Calculations on tetragonal (P42/nmc) Hf0.5Zr0.5O2 with Ta on 6.25% of the cation sites and N on 3.12% of the anion sites (stress-free, one quasi-random Hf15Zr15Ta2O62N2 cell) with r²SCAN+rVV10 (remark: this method missed its lab check; the cell is held, and may deform if free; functionals disagree widely) yield a mean static permittivity (at fixed strain) of 56.5, a lowest principal static permittivity (at fixed strain) of 18.6, a middle principal static permittivity (at fixed strain) of 68.2 and a highest principal static permittivity (at fixed strain) of 82.7.

With r²SCAN with HSE06 band edges, we obtain for P incorporated on the O sublattice (PO) in alpha-aluminum(III) oxide (remark: an unsure finite-size correction; the carriers may be the host's own; a charge may not be stable; the host's gap may be too narrow; this method missed its lab check) a transition level above valence band (+7/+5) of 0.63 eV and a transition level below conduction band (+7/+5) of 7.48 eV.

With CCSD(T)//ωB97X-D3(BJ), we obtain for the gas-phase abstraction Zn(C2H5)2 + OH → Zn(CH3CH)(C2H5) + H2O (remark: the same calculation in ωB97M-V missed its lab check on activation energies; its basis overbinds saddles with such heavy atoms, so the barrier is probably too low) an activation enthalpy at 298 K (from separated reactants, doublet path) of -53.7 kJ/mol.

Calculations on wurtzite GaN co-doped with Li (12.5% of cation sites) and Ti (25% of cation sites) (stress-free, one quasi-random Ga30Ti12Li6N48 cell, single domain) with DFT (LDA) (remark: the same calculation in r2SCAN+rVV10 missed its lab check) yield a piezoelectric constant d31 of -3.9 pm/V and a piezoelectric constant d15 of -2.3 pm/V.

Calculations on an O atom (bonded to 1 In, 1 Ga and 2 Zn; 2.86 Å from the defect) at interstitial H (charge -1; as H on metal; nearest metals In at 2.0 Å, In at 2.0 Å, In at 2.3 Å, Zn at 3.0 Å and Zn at 3.0 Å) in amorphous InGaZnO_x (In/Ga/Zn molar ratio 4/2/3) with DFT-r2SCAN (remark: such values missed their lab check; a learned potential made the glass; usually not the lowest form at this charge; includes a lasting rearrangement of the glass) yield a quadrupole coupling C_Q of ¹⁷O of 2.87 MHz and a field-gradient asymmetry η of 0.48.

With RPBE//rev-vdW-DF2, we obtain for the reaction (MeCp)* → cyclo[C(CH2)CHCHCHCH]* + H* on Ir(111) an activation barrier from the adsorbed reactant of 0.66 eV.

With DFT-HSE06, we obtain for oxygen interstitial (O_i) in amorphous In-Ga oxide with In:Ga = 1:2 (at a site where it rests at charge 0 as a peroxide ion, with O bonded to Ga at 1.95 Å, In at 2.20 Å, and O bonded to Ga at 2.02 Å, In at 2.17 Å, Fermi level at the conduction band minimum, against ½O2) (remark: a learned potential made the glass; not checked against measurements, and a related check on crystals missed; one site in one model) a formation energy (charge 0) of 0.32 eV and a formation energy (charge -2) of -1.74 eV.

With r²SCAN+rVV10, we obtain for the etch step (*Si)(*SiH)2SiH + HF(g) + H2O(g) → (*Si)(*SiH)2SiF + H2(g) + H2O(g) (HF replacing H, with H2O as the proton's relay) on Si(110) surface with each topmost Si atom bonded to one H atom (1.25 nm² cell) (remark: this method missed its lab check on barriers) an activation barrier (from the adsorbed state) of 1.18 eV, a transition-state energy (relative to the separated reactants) of 0.47 eV and a reverse barrier (from the adsorbed products) of 1.76 eV.

With HSE06 (relaxed in HSE06), we obtain for interstitial H in amorphous In-Zn oxide (In:Zn = 1:3) (remark: a learned potential made the glass; not checked against measurements) a standard deviation over sites of the lowest single-hop barrier (charge +1, the proton moves to another O) of 0.24 eV.

With r²SCAN on r²SCAN+rVV10 geometries, we obtain for intact adsorbed (2,4-dimethylpentadienyl)(ethylcyclopentadienyl)ruthenium on dried amorphous SiO2, with strained, exposed Si and 1.4 free OH per nm² (coverage 0.69 per nm²) (remark: one small patch, and a learned potential made the glass; the surface is metastable, as it has a lower form) a shift of the vacuum level by the adsorbate (relative to the adsorbate-free surface) of -1.99 eV.

Calculations on a Ga atom (bonded to 4 O; 3.63 Å from the defect) at an O vacancy (charge 0; the missing O was bonded to 1 In and 2 Ga; nearest metals Ga at 1.7 Å, In at 1.9 Å, Ga at 2.4 Å, In at 3.3 Å and Ga at 3.4 Å) in a-InGaZnO<sub>4</sub> obtained at a quenching rate of 3 K ps⁻¹ with HSE06 on r²SCAN geometries (remark: such values missed their lab check; a learned potential made the glass) yield a quadrupole coupling C_Q of ⁷¹Ga of 18.5 MHz.

With rev-vdW-DF2, we obtain for dissociation of adsorbed Al(C<sub>2</sub>H<sub>5</sub>)Cl into Al(C<sub>2</sub>H<sub>5</sub>)* and Cl* on Al-terminated θ-CuAl<sub>2</sub>(001) (remark: this method missed its lab check) an activation barrier from the adsorbed reactant of 0.44 eV.

With ωB97M(2)//PBE0-D3(BJ), we obtain for gaseous MoO2 an energy of the broken-symmetry singlet relative to the triplet of 23.1 kJ/mol.

Calculations on the reaction Hf(Me2amd)2* + 2 F* → Hf vacancy + HfF2(Me2amd)2(g) (Me2amd = N,N'-dimethylacetamidinate) at a top Hf atom (originally bonded to 6 F) on (100) HfF<sub>4</sub> (1.52 nm² cell) with HSE06-D3(BJ)//r²SCAN+rVV10 (remark: not checked against measurements; a state may be metastable) yield a desorption energy of the etch product of 3.97 eV.

Calculations on gaseous MoCp(allyl)(CO)2⁻ (doublet, rearranged, anion of: (allyl)dicarbonyl(cyclopentadienyl)molybdenum) with ωB97X-D3(BJ) yield a shortest Mo-C distance of 1.924 Å.

Calculations on polar orthorhombic (Pca21) ZrO<sub>2</sub> with Al on 6.25% of the cation sites and compensating vacancies on 1.56% of the O sites ((001) film at +2% biaxial strain, one quasi-random Zr30Al2O63 cell, single domain, axis 1 the long one and 3 along the polarization as counted from fluorite) with DFT-PBEsol (remark: not checked against measurements) yield a piezoelectric constant e33 of -1.65 C/m², a piezoelectric constant e31 of -2.08 C/m², a piezoelectric constant e32 of -1.82 C/m², a piezoelectric constant e15 of -0.40 C/m² and a piezoelectric constant e24 of 0.96 C/m².

With rev-vdW-DF2, we obtain for OH on Mo(110) at an initial Cp coverage of 2.3 nm⁻² (1.75 nm² cell) (remark: this method missed its lab check on clean surfaces) a formation energy (against H2O(g) and H2(g)) of -1.27 eV.

With scalar-relativistic r²SCAN, we obtain for a pair of neutral Li and Cs atoms in vacuum (lowest electronic state found) an energy of the next electron configuration found above the lowest (1 Å apart) of 0.28 eV, an energy of the next electron configuration found above the lowest (1.1 Å apart) of 0.18 eV, an energy of the next electron configuration found above the lowest (1.2 Å apart) of 0.12 eV, an energy of the next electron configuration found above the lowest (1.3 Å apart) of 0.09 eV, an energy of the next electron configuration found above the lowest (1.4 Å apart) of 0.09 eV and an energy of the next electron configuration found above the lowest (1.5 Å apart) of 0.10 eV.

With DFT-r2SCAN, we obtain for wurtzite GaN co-doped with Be (8.33% of cation sites) and Ti (8.33% of cation sites) (stress-free, one quasi-random Ga40Be4Ti4N48 cell, single domain) (remark: not checked against measurements) an elastic constant C11 of 344 GPa, an elastic constant C12 of 131 GPa, an elastic constant C13 of 102 GPa, an elastic constant C33 of 365 GPa and an elastic constant C44 of 92 GPa.

With r²SCAN+rVV10, we obtain for the reaction OH* + Hacac → acac* + H2O (Hacac = acetylacetone (enol)) on native cobalt oxide, modelled as wurtzite CoO(0001) with 5.7 bridging OH/nm² (1.40 nm² cell) a length of the new Co-O bond in the product of 2.12 Å.

With r²SCAN-D4//ωB97X-D3(BJ), we obtain for the gas-phase dissociative ionization e⁻ + SiH2(OEt)2 → SiH2(OEt)⁺ + OEt + 2 e⁻ (remark: not checked against measurements; a structure keeps a stray imaginary mode) a thermochemical threshold energy at 0 K of 11.69 eV.

Calculations on gaseous Mg(OH)(OMe) (name: hydroxo(methoxo)magnesium) with ωB97M-V//ωB97X-D3(BJ) yield a change in the cation's energy on relaxing from the neutral's geometry of -0.38 eV.

Calculations on the dissociation of adsorbed Ti(NH<sub>2</sub>)Cl<sub>3</sub> into adsorbed Ti(NH)Cl<sub>3</sub> and H on the N/Ti-terminated TiN(100) surface with optB88-vdW//rev-vdW-DF2 (remark: this method puts whole depositions too far uphill) yield a reaction energy (each species adsorbed separately) of 0.77 eV.

Calculations on the reaction CO* → C* + O* on Ni/Si-terminated NiSi(010) (axes b < a < c) with rev-vdW-DF2 (remark: not checked against measurements) yield a reaction energy (each species adsorbed separately) of -0.96 eV.

Calculations on absorbed moisture (a single H2O, molecular or as two -OH groups) in amorphous indium-gallium-zinc oxide with a metal atom ratio of 1:4:1 (at a site beside a void where it rests at charge 0 as two hydroxyls, with O bonded to Ga at 1.90 Å, Zn at 2.08 Å, In at 2.38 Å, and O bonded to Zn at 1.96 Å, Zn at 2.11 Å, In at 2.28 Å) with HISS (remark: a learned potential made the glass; not checked against measurements, and a related check on crystals missed; one site in one model; includes a lasting rearrangement of the glass) yield an energy as two hydroxyls less that as the whole molecule of -0.11 eV.

With transition-state theory on rev-vdW-DF2//r²SCAN+rVV10, we obtain for the reaction O-[C3H7Cl2Si]* + HfCp(NMe2)3 → O-Hf(C5H5)(NMe2)2* + [C3H7Cl2Si]NMe2* (HfCp(NMe2)3 = (cyclopentadienyl)tris(dimethylamido)hafnium) at a full inhibitor layer of trichloro(propyl)silane (bound by Si(nPr)Cl3 + H* → SiC3H7Cl2* + HCl; 2.5 per nm²), less one molecule per cell, on a-HfO<sub>2</sub> (6.7 OH/nm²) (1.19 nm² cell, gas at 10 Pa) (remark: not checked against measurements; one patch of a glass that a learned potential made; other bonds change too; with estimated vibrations) a log10 of the net rate per site in s⁻¹, ignoring competing reactions (150 °C) of -23.1, a log10 of the net rate per site in s⁻¹, ignoring competing reactions (250 °C) of -20.1 and a log10 of the net rate per site in s⁻¹, ignoring competing reactions (350 °C) of -18.0.

Calculations on the gas-phase reaction TeCl(NEtMe) → TeCl + NEtMe with a collision-limit estimate on ωB97M(2)//PBE0-D3(BJ) (remark: not checked against measurements; spin-orbit coupling is treated only roughly) yield a log10 of an upper bound on the high-pressure rate constant in s⁻¹ (200 °C) of -3.7, a log10 of an upper bound on the high-pressure rate constant in s⁻¹ (300 °C) of 0.2 and a log10 of an upper bound on the high-pressure rate constant in s⁻¹ (400 °C) of 2.9.

Calculations on AlCl3 adsorbed on Si0.5Ge0.5(100)-(2×1), with one Cl on each dimer atom (coverage 0.82 per nm², intact) with ωB97M-V//r²SCAN+rVV10 (remark: not checked against measurements; one random arrangement of the alloy; counts from the monomer, though the vapour can be largely dimers) yield an adsorption energy (negative if bound) of -0.66 eV.

With ωB97X-D3(BJ), we obtain for gaseous Be(OH)⁺ (singlet, cation of: hydroxoberyllium) a harmonic wavenumber (mode 1 of 4 in ascending order) of 354 cm-1, a harmonic wavenumber (mode 2 of 4 in ascending order) of 363 cm-1, a harmonic wavenumber (mode 3 of 4 in ascending order) of 1548 cm-1 and a harmonic wavenumber (mode 4 of 4 in ascending order) of 3994 cm-1.

With rev-vdW-DF2 with HSE06 band edges, we obtain for a substitutional Ni impurity (NiC) in cubic diamond (carbon) (with the pure elements as reservoirs) (remark: not checked against measurements) a formation energy with Fermi level in mid gap of 7.87 eV and a most stable charge with Fermi level in mid gap of 0.00 e.

With rev-vdW-DF2, we obtain for Co(tmeda)(CH3)Cl adsorbed on Co(0001) (tmeda: tetramethylethylenediamine) (remark: some starts fell apart, so it may be short-lived) a shortest bond from adsorbate Co to surface Co of 2.38 Å, a shortest bond from adsorbate Cl to surface Co of 2.35 Å, a Co-C bond length within the adsorbate of 1.96 Å, a longest C-N bond length within the adsorbate of 1.49 Å, a C-C bond length within the adsorbate of 1.51 Å and a Co-N bond length within the adsorbate of 2.11 Å.

Calculations on the exit-channel complex of the gas-phase SiHCl<sub>3</sub> + AlH<sub>3</sub> → SiH<sub>2</sub>Cl<sub>2</sub> + AlH<sub>2</sub>Cl ligand exchange (singlet) with r²SCAN-D4//ωB97X-D3(BJ) (remark: not checked against measurements) yield an enthalpy at 298 K relative to the separated reactants of -104.5 kJ/mol.